Simulation summary

Hf4NiP (P4/mcc), (100) surface, ending in half a plane of P over Hf
functional: r²SCAN
workfunction: 3.99 eV

(100)-oriented DyCoIn₅ surface (P4/mmm), DyCoIn₂ termination above 3 In
functional: r²SCAN
workfunction: 4.06 eV